clean amorphous InGaZnO4 surface, etch step *Ga + *OH + HBr(g) → *Ga-Br + H2O(g) (HBr turning OH into H2O, with its Br going to Ga; once the site has reacted with 1 HBr), 1.16 nm² supercell | rev-vdW-DF2//r2SCAN+rVV10 (remark: not checked against measurements; one patch of a glass that a learned potential made; other bonds change too) | E_rxn at the best site found, isolated reactants to isolated products -0.88 eV
Si(111), with one OH on each top Si atom, Si atom (in C3H9Si; bonded to 3 C, and to O of the surface) of the adsorbed product of the step O-H* + SiMe3(NMe2) → O-SiMe3* + HNMe2, coverage 0.87 per nm² | PBEsol ΔSCF on r2SCAN+rVV10 geometries (remark: not checked against measurements; an idealized termination; the product may have lower forms) | Si 2p3/2 XPS chemical shift vs. Si bonded to N and 3 C in gas-phase DMATMS -0.60 eV
initial complex formed between TiCl4 and HCOOH in the gas phase before protolytic cleavage to Ti(HCOO)Cl3 and HCl, multiplicity = 1 | ωB97X-D3(BJ) | Ti-Cl bond length (bond that breaks during the reaction) 2.25 Å | bond order (Mayer) of the Ti–Cl bond broken on going from reactants to products 0.94 | H-O bond length (bond that breaks during the reaction) 0.99 Å | bond order (Mayer) of the H–O bond broken on going from reactants to products 0.89 | distance between the Ti and O atoms that become bonded in the reaction 2.22 Å | Mayer bond order of the Ti–O bond formed in the reaction 0.28
Ru(0001)-(2×2) with 0.25 ML of O in hcp sites, F atom (in C4F5; bonded to C; F-C 1.31 Å) of reacted hexafluorobutadiene (split into F (on Ru) and C4F5 (on O and Ru)), surface coverage 0.99 nm⁻² | r2SCAN ΔSCF on r2SCAN+rVV10 geometries (remark: its lab check passed, but had no case like this; other products may be lower) | F 1s binding energy (referenced to the Fermi level, calibrated to one measured line) 686.70 eV
amorphous SiO2 with 4.1 OH groups per square nanometer, reaction O-H* + O-Si(nPr)Cl2* → (O)2Si(nPr)Cl* + HCl (later ligand exchange; following O-H* + Si(nPr)Cl3 → O-Si(nPr)Cl2* + HCl; the grafted Si is bonded to one O of the surface), 1.45 nm² supercell | r2SCAN+rVV10 (remark: one patch of a glass that a learned potential made) | ZPVE correction to the activation barrier -0.12 eV | zero-point vibrational energy (ZPVE) correction to the reaction energy for forming the separated products -0.12 eV
Ag impurity at a Σ19 [1-10](331) symmetric tilt GB in fcc Cu, solute swapped for a Cu atom 0.9 Å from the plane of the boundary, one per 1.11 nm² of boundary area | r2SCAN (remark: this method missed its lab check) | E_seg relative to a substitutional site in bulk Cu (negative if bound) -0.06 eV
HfO2 [P2_1/c, no. 14], baddeleyite structure, a < b < c, β = 100°, (011)[-100] shear, all other stress components relaxed | RPBE (remark: not checked against measurements; the functionals may not fail in the same way; the crystal gives way abruptly) | critical engineering shear strain at the stress peak 8.8 %
SiMeCl3 adsorbed on bare W(110), coverage 0.88 per nm², reacted: split into SiCH3 (on W) and 3 × Cl (on W), 3 Si-Cl bonds opened | r2SCAN+rVV10 (remark: this method missed its lab check; other products may be lower) | reactive adsorption energy E_ads vs. gas-phase adsorbate (more negative = stronger binding) -5.26 eV
GeAsSe [Pnna, no. 52], substitutional H impurity at the Se site (H_{Se}) | r2SCAN+rVV10 | number of unpaired electrons in the +1 charge state 0.0 | number of unpaired electrons in the 0 charge state 1 | number of unpaired electrons in the -1 charge state 0.0 | μ_H in the PAW sphere at defect charge state q = 0 0.00 Bohr magnetons
pristine NiAl (110) facet, Cl atom (bonded to Mo) of intact adsorbed MoCl5, surface coverage 1.08 nm⁻² | PBEsol ΔSCF on r2SCAN+rVV10 geometries (remark: its lab check passed, but had no case like this; may be in another magnetic state; a charge-transfer final state, so the main line may lie higher) | Cl 2p3/2 binding energy (referenced to the Fermi level, calibrated to one measured line) 196.80 eV
a single Au adatom on bare Ge(100), with buckled dimers (p(2×2)), unreacted with the surface | rev-vdW-DF2 (remark: the same calculation in r2SCAN+rVV10 missed its lab check; may include a change of the surface itself) | E_bind vs. free atom (> 0 if bound) 2.74 eV
dissociation of Ta(NH3)I* into Ta(NH3)* and I* on N-terminated ε-TaN(10-11) | optB88-vdW//rev-vdW-DF2 (remark: this method puts whole depositions too far uphill) | reaction energy with each species adsorbed separately 0.01 eV
bare, unpassivated NiSi(010) (space group No. 62, Pnma setting, b shortest), C atom (bonded to H and 2 C, and to Ni of the surface; one of 2 alike) of intact adsorbed CoCp(CO)2, surface coverage 0.89 nm⁻² | PBEsol ΔSCF on r2SCAN+rVV10 geometries (remark: not checked against measurements; the thin slab distorts; the surface is metastable, as it has a lower form; partly dissociated, with a bond stretched by over 18%; a bond of the surface opens) | core-level C 1s binding-energy shift (relative to C bonded to H, 2 C and Co in gaseous CoCp(CO)2, after adding the adsorbate-free surface's work function) -2.31 eV
bare Mo(110), full inhibitor layer of CF3C2H4SH (bound by CF3C2H4SH → C3H4SF3* + ½ H2), 1.54 nm² cell, 5.9 molecules per nm² | r2SCAN+rVV10 (remark: its electronic state is in doubt) | electron work function 4.99 eV
free pair of neutral hydrogen and manganese atoms, lowest state found, head-on (180° c.m. scattering), c.m. energies | scalar-relativistic MP2 (remark: not checked against measurements) | r_min(E = 10 eV) 0.836 Å | r_min(E = 30 eV) 0.632 Å | r_min(E = 100 eV) 0.4318 Å | r_min(E = 300 eV) 0.2828 Å | r_min(E = 1000 eV) 0.1502 Å | r_min(E = 3000 eV) 0.0733 Å
TiN(100) (clean surface), reaction RuCp2 → C10H9Ru* + H* (by C-H scission, on the surface's metal atoms; RuCp2 = bis(cyclopentadienyl)ruthenium), surface cell area 1.16 nm² | optB88-vdW//r2SCAN+rVV10 (remark: not checked against measurements; a structure isn't fully relaxed) | adsorbed-product state energy with respect to the isolated reactants 0.59 eV